Computed values

Te in Pm3̄m, #221 / r2SCAN meta-GGA / density of states N(E) averaged over approximately E_F ± 0.2 eV: 0.546 states/eV per atom / mean Fermi velocity ⟨v_F⟩: 16.10 10⁵ m/s
VNaO₂ in C2/m, #12 / revPBE / net magnetization: 0.00 μB per atom
GaSe, freestanding sheet, +0.8% biaxial strain in its plane / DFT (PBEsol) / E(ε) − E(0): 0.908 meV per atom / average in-plane stress (tensile positive): 0.728 N/m
ordered PdSi₀.₂₅Ge₀.₇₅ in Pm, #6, on the lattice of Ni4SiGe3 / DFT (PBEsol) / density of states N(E) averaged over approximately E_F ± 0.2 eV: 0.234 states/eV per atom
ZrMg₄N₄ in P4̄3m, #215, +1% biaxial strain in the (001) plane / TPSS / effective mass of electrons: 0.36 m_e
SnMnCu₂S₄ in I4̄2m, #121, on the lattice of Cu2MnSnSe4 / DFT (PBEsol) / average nearest-neighbour interatomic distance: 2.435 angstrom / mean distance between the sulfur site and the 4 closest atoms: 2.463 angstrom
RuNi3GeSi3 in Pm / DFT (PBEsol) / mass per unit volume: 7.183 g/cm³ / average nearest-neighbour interatomic distance: 2.320 angstrom / lattice parameter a: 5.438 angstrom / cell length b: 3.073 angstrom / cell length c: 6.004 angstrom / angle β between the conventional lattice vectors a and c: 90.16 °
Ni₂Ge in P6₃/mmc, #194, at 15 GPa / DFT (PBE) / density of states N(E) averaged over approximately E_F ± 0.2 eV: 0.574 states/eV per atom
TiPbSr₂O₆ in P4mm, #99 / SevenNet-0 (machine-learned potential) (remark: doubtful: it relaxed to a cell whose proportions differ from the given one's by over 8%) / G_Hill: 33.37 GPa / VRH Young's modulus: 86.67 GPa / ΔE relative to P4/mmm: -42.86 meV per atom / VRH Poisson's ratio: 0.298 / longitudinal wave velocity of the polycrystalline aggregate: 4.517 km/s / transverse wave speed c_T in a polycrystalline solid: 2.421 km/s
AlGa₂As₃ in I4̄m2, #119 / DFT (PBEsol) / calculated energy band gap: 0.83 eV
ordered Ge₀.₅Si₀.₅O₂ in Cmmm, #65, +1% uniaxial strain along [001] / DFT (PBEsol) (remark: without LO-TO splitting) / highest phonon wavenumber at q = 0 (without LO–TO splitting): 876 cm-1
SnRuSr₂O₆ in C2/m, #12 / RPBE (remark: doubtful: it includes the strain energy of another functional's geometry) / E_f: -1.76 eV per atom
SnSiTe in P4/nmm, #129 / rev-vdW-DF2 / density of states N(E) averaged over approximately E_F ± 0.2 eV: 0.441 states/eV per atom
Hf2ZrTiO8 in I-42m, +2% uniaxial strain along [110] / DFT (PBEsol) / hole effective mass (harmonic mean over directions): 1.589 m_e / E(ε) − E(0): -0.344 meV per atom / applied uniaxial stress (σ > 0 for tension): 0.067 GPa
Zr2S3Se in P3m1 / PET-OMAD-S+D3(BJ) (machine-learned potential) / G_Hill: 32.12 GPa / VRH Young's modulus: 78.54 GPa / C11: 127.7 GPa / C12: 28.22 GPa / C13: 17.79 GPa / C33: 65.91 GPa
Al₄NPAs₂ in Cm, #8 / r2SCAN meta-GGA (remark: doubtful) / hole effective mass (harmonic mean over directions): 0.463 m_e